DFT results

Crystal; Case; Method; Remark; Result
reaction Al(iPr-amd)(C2H5)* → Al(iPr-amd)* + C2H5* on Al/Cu-terminated θ-CuAl2(101); iPr-amd: N,N'-diisopropylacetamidinate; r²SCAN+rVV10//rev-vdW-DF2; the same calculation in rev-vdW-DF2 missed its lab check; activation barrier from the adsorbed reactant 0.93 eV
dissociation of adsorbed CH3CH2OH into adsorbed CH3CH2O and H on Cl-precovered Ir(111) (7.8 Cl atoms per nm²); surface cell area 1.03 nm²; r²SCAN+rVV10//rev-vdW-DF2; "the same calculation in rev-vdW-DF2 missed its lab check on clean surfaces' barriers; the layer rearranges into a higher form than its reference, and a lower one may exist; the search may have missed a lower arrangement of the layer"; "activation barrier from the adsorbed reactant 1.52 eV; reverse activation barrier from the separately adsorbed products 0.41 eV; energy of the transition state relative to the gas-phase reactant 0.60 eV; energy of the transition state less that on the clean surface, both relative to the gas 0.83 eV"